formula	symmetry	method	remark	density [g/cm³]	experimental value
Ti3Nb3Sn2	Pmm2	DFT (r2SCAN)	-	7.44	-
GaPSe2S2	P222	r2SCAN+rVV10	-	3.34	-
Sr2Pb2DyCu3O8	P4/mmm	DFT (r2SCAN)	-	7.81	-
CuV4O11	Cm	DFT (r2SCAN)	-	4.01	-
BaCu2GeSeS3	P1	DFT (r2SCAN)	-	4.47	-
AgTeF5	Pnma	r2SCAN+rVV10	-	5.52	-
TiRhZn4	F-43m	DFT (r2SCAN)	-	8.28	-
Ca2Ni3CuSn4	P-4m2	DFT (r2SCAN)	-	6.62	-
CrHfF6	I4/mmm	r2SCAN+U	-	4.13	-
Ca2CuScO3Se	P4/nmm	DFT (r2SCAN)	-	4.35	-
YIrO4	P21/c	DFT (r2SCAN)	elastically unstable	7.88	-
LaNbO4	Cmc21	DFT (r2SCAN)	-	5.98	LaNbO4 (monoclinic, C2/c): density 5.906 g/cm³ (powder, X-ray density, XRD unit cell)
LaSc2Ir9	R-3m	DFT (r2SCAN)	-	15.8	-
AgCuPtF6	P42nm	DFT (r2SCAN)	elastically unstable	6.42	-
SrCa3Mn3TiO12	Amm2	r2SCAN+U	-	4.72	-
SrBiCuS3	Cmcm	DFT (r2SCAN)	elastically unstable	5.56	-
TiNi14Zn	P4/mmm	DFT (r2SCAN)	-	8.91	-
UAmO4	R-3m	r2SCAN+U	-	11.26	-
RhPtAgSn	F-43m	DFT (r2SCAN)	elastically unstable	13.3	-
Sr2Pt4ZnSb3	P-4m2	DFT (r2SCAN)	-	10.3	-
BaCu2Te2	Fddd	r2SCAN+rVV10	-	6.43	-
CaSnSiO5	C2/c	DFT (r2SCAN)	-	4.52	density 4.3 g/cm³ (malayaite)
LaY2Au2	P4/mbm	DFT (r2SCAN)	elastically unstable	8.93	-
Ag2ZnAlF7	Imma	DFT (r2SCAN)	-	5.28	-
Cs2CoSe2	Ibam	r2SCAN+rVV10	-	4.68	-
Sr2Ir3PdSb4	P-4m2	DFT (r2SCAN)	-	9.94	-
Ca2Ag2F7	C2/m	DFT (r2SCAN)	-	4.35	-
Ca2LaMn2O7	Cmcm	r2SCAN+U	-	5.14	-
NiPt6Cu	P4/mmm	DFT (r2SCAN)	-	18.7	-
Sr2AgGa7	P-4m2	DFT (r2SCAN)	-	6.09	-
AgMgZn2Se4	I-42m	r2SCAN+rVV10	elastically unstable	5.00	-
Ba2CuTeS5	Cmc21	r2SCAN+rVV10	-	4.59	-